Computed values

At the r2SCAN+rVV10 level, the 197Au Mössbauer parameters of Au₂Br₆Cu in P2₁/c shows a gold quadrupole splitting Δ of 0.78 mm/s, a zz component of the Au electric-field-gradient tensor in its principal axis system of 7.30 ×10²¹ V/m² and an EFG asymmetry (Au) of 0.20.
According to r2SCAN+rVV10, the 197Au Mössbauer spectrum of Sr4PdAu in C2/c has a gold quadrupole splitting Δ of 0.64 mm/s, a zz component of the Au electric-field-gradient tensor in its principal axis system of 6.01 ×10²¹ V/m² and an EFG asymmetry (Au) of 0.05.
According to r2SCAN, the 197Au Mössbauer parameters of AuPt₂Zn₈ in Immm has a gold quadrupole splitting Δ of -0.95 mm/s, a zz component of the Au electric-field-gradient tensor in its principal axis system of -8.72 ×10²¹ V/m² and an EFG asymmetry (Au) of 0.41.
At the r2SCAN level, the 197Au Mössbauer parameters of AuCoPdPt in P4mm shows a gold quadrupole splitting Δ of 0.08 mm/s, a zz component of the Au electric-field-gradient tensor in its principal axis system of 0.78 ×10²¹ V/m² and an EFG asymmetry (Au) of 0.00.
According to r2SCAN, the 193Ir Mössbauer parameters of IrPd₄Y₅ in P4/mmm has an iridium quadrupole splitting Δ of 0.21 mm/s, a zz component of the Ir electric-field-gradient tensor in its principal axis system of 1.36 ×10²¹ V/m² and an EFG asymmetry (Ir) of 0.00.
According to r2SCAN, the 197Au Mössbauer parameters of AgAuGe₂La₂ in P6̄m2 has a gold quadrupole splitting Δ of 4.64 mm/s, a zz component of the Au electric-field-gradient tensor in its principal axis system of 43.7 ×10²¹ V/m² and an EFG asymmetry (Au) of 0.00.
At the r2SCAN level, the 197Au Mössbauer spectrum of Sr3NiAu in C2/m shows a gold quadrupole splitting Δ of -0.62 mm/s, a zz component of the Au electric-field-gradient tensor in its principal axis system of -5.75 ×10²¹ V/m² and an EFG asymmetry (Au) of 0.26.
According to r2SCAN, the 193Ir Mössbauer parameters of In₃IrZr₁₂ in P4/mmm has an iridium quadrupole splitting Δ of 1.15 mm/s, a zz component of the Ir electric-field-gradient tensor in its principal axis system of 7.45 ×10²¹ V/m² and an EFG asymmetry (Ir) of 0.00.